Simulation summary

Task: estimate the rVV10 result for NbBrCl [P3m1, no. 156].
Answer: bulk modulus B 42 GPa

Q: What does DFT-PBEsol give for PtIrTi [P63/mmc, no. 194]?
A: The bulk modulus B is 266 GPa.

Q: What does DFT-PBEsol give for MnCrTa [Imma, no. 74]?
A: The bulk modulus B is 255 GPa.

Q: What does PET-OMat-S (machine-learned potential) give for SnCdCuAgSe4 [I-4, no. 82]?
A: The bulk modulus B is 48 GPa.

Task: estimate the BEEF-vdW result for ordered ZrS0.5Se1.5 [P-3m1, no. 164].
Answer: bulk modulus B 22 GPa

Q: What does DFT-PBEsol give for GaRhNbLi [F-43m, no. 216]?
A: The bulk modulus B is 168 GPa.

Q: What does DFT-PBEsol give for Ga2Al3CoSc3 [P-62m, no. 189]?
A: The bulk modulus B is 104 GPa.

Task: estimate the SevenNet-0 (machine-learned potential) result for Hf2PbSnO6 [R3m, no. 160].
Answer: bulk modulus B 118 GPa

Task: estimate the MACE-MPA-0 (machine-learned potential) result for Al4Ni2IrRh [Pmm2, no. 25].
Answer: bulk modulus B 195 GPa

Task: estimate the DFT-PBEsol result for ordered Mg0.4Cd0.6S [I-4m2, no. 119].
Answer: bulk modulus B 60 GPa

Q: What does MACE-MPA-0+D3(BJ) (machine-learned potential) give for Al2TaNbO8 [Immm]?
A: The bulk modulus B is 211 GPa.

Q: What does SevenNet-0 (machine-learned potential) give for SnZnCuBa [R3m, no. 160]?
A: The bulk modulus B is 43 GPa.

Q: What does SevenNet-l3i5 (machine-learned potential) give for PtPd2V [P4/mmm, no. 123]?
A: The bulk modulus B is 197 GPa.

Task: estimate the MACE-MPA-0 (machine-learned potential) result for Mg3ZnS2Te2 [C2].
Answer: bulk modulus B 45 GPa

Task: estimate the DFT-PBEsol result for Ca2SrNAs [P4/mmm, no. 123].
Answer: bulk modulus B 60 GPa

Task: estimate the rVV10 result for Sc2H2IBr3 [P3m1, no. 156].
Answer: bulk modulus B 34 GPa

Task: estimate the DFT-HSE06 result for MgRhPtAu [Pmmm].
Answer: bulk modulus B 169 GPa

Q: What does MACE-MPA-0 (machine-learned potential) give for Ta2NbGe2Si4 [C222, no. 21]?
A: The bulk modulus B is 220 GPa.

Q: What does DFT-PBEsol give for V3ZrC4 [Pm-3m, no. 221]?
A: The bulk modulus B is 285 GPa.

Task: estimate the DFT-PBEsol result for Al3ZnSc3Si2 [P-62m, no. 189].
Answer: bulk modulus B 100 GPa

Q: What does DFT-PBEsol give for In3HfSc2 [P4/mmm, no. 123]?
A: The bulk modulus B is 84 GPa.

Q: What does HSE03 give for SrH2PbO2BrCl [Cm]?
A: The bulk modulus B is 24 GPa.

Q: What does PET-MAD-S 1.6 (machine-learned potential) give for NbYGe [P4/nmm, no. 129] (remark: doubtful: the cell is unstable against strain in DFT)?
A: The bulk modulus B is 83 GPa.

Q: What does PET-OMat-S (machine-learned potential) give for Ca2InGaN2 [P4mm]?
A: The bulk modulus B is 73 GPa.

Q: What does PET-OMat-S (machine-learned potential) give for La3TeS2 [P-3m1, no. 164]?
A: The bulk modulus B is 68 GPa.

Task: estimate the DFT-HSE06 result for Al4Cu3Ni [P4/mmm, no. 123].
Answer: bulk modulus B 131 GPa

Q: What does DFT-HSE06 give for Nb5Ru [P4/mmm]?
A: The bulk modulus B is 205 GPa.

Q: What does MACE-MPA-0 (machine-learned potential) give for AgTlTe [P4/nmm]?
A: The bulk modulus B is 25 GPa.

Task: estimate the DFT-PBEsol result for Zr3Hf3C [P1, no. 1].
Answer: bulk modulus B 116 GPa

Q: What does PET-OMat-S (machine-learned potential) give for ordered AlAs0.8Sb0.2 [I-4, no. 82]?
A: The bulk modulus B is 63 GPa.

Q: What does HISS give for IrCdRbCl6 [P312, no. 149]?
A: The bulk modulus B is 19 GPa.

Q: What does MACE-MPA-0 (machine-learned potential) give for TaAlCa2O6 [Fm-3m, no. 225]?
A: The bulk modulus B is 171 GPa.